Calculations on K2BaPu3O12 [P-1, #2] with r²SCAN yield an electron effective mass of 9.30 electron masses.
Calculations on CrPd5Bi [P4/mmm, #123] with r²SCAN yield an electrons per atom (filled shells, Bi 6p) of 3.1 and a band centre from the Fermi level (filled shells, Bi 6p) of -3.74 eV.
Calculations on Tl4WF6 [P4/mnc, #128] with r2SCAN+U yield a formation energy of -1.9 eV per atom.
With r²SCAN, we obtain for ScMnSi2 [Pbam, #55] an elastic constant (C44) of 90.9 GPa, an elastic constant (C55) of 104 GPa and an elastic constant (C66) of 91.2 GPa.
With r²SCAN, we obtain for ScZrRhPd [F-43m, #216] a shear modulus of 35.6 GPa, a Young's modulus of 98.8 GPa, a Poisson ratio of 0.39, a density of 8.09 g/cm³, a hydrostatic bulk modulus of 148 GPa and a universal anisotropy index of 0.42.
With r²SCAN, we obtain for Sc2Ag3 [I4/mmm, #139] a theoretical band gap of 0.0 eV.
Calculations on ScHfV2O6 [P1] with r2SCAN+U yield a largest spin moment within a sphere of 2.09 μB.
With r²SCAN, we obtain for Sc2AlSi2 [C2/m, #12] a plasma frequency of 2.86 eV, a rms Fermi velocity of 4.07 ×10⁵ m/s, a resistivity times mean free path of 25.6 ×10⁻¹⁶ Ω m², a lowest plasma frequency of 2.52 eV, a highest plasma frequency of 3.32 eV and a resistivity times mean free path along best axis of 18.6 ×10⁻¹⁶ Ω m².
With r²SCAN, we obtain for PdPtTeO6 [P-31c, #163] a field gradient Vzz (Te) of 8.23 ×10²¹ V/m², a field gradient's asymmetry (Te) of 0.00, a field gradient Vzz (O) of -15.4 ×10²¹ V/m², a field gradient's asymmetry (O) of 0.23, a quadrupole coupling size (O) of 9.54 MHz and a highest NQR line (O) of 2.83 MHz.
With r2SCAN+U, we obtain for Ca2CoRhO6 [P-1, #2] a shear modulus of 62.8 GPa, a Young's modulus of 167 GPa, a Poisson ratio of 0.33, a density of 5.00 g/cm³, a hydrostatic bulk modulus of 166 GPa and a universal anisotropy index of 0.56.
With r2SCAN+U, we obtain for Ba3HfV2O9 [C2, #5] an electron mass (along b) of 1.0 m_e and an electron mass (at 20° from [101]) of 1.6 m_e.
Calculations on Ba4PaIr3O12 [R-3m] with r²SCAN yield a distance to the next valence band of 0.16 eV.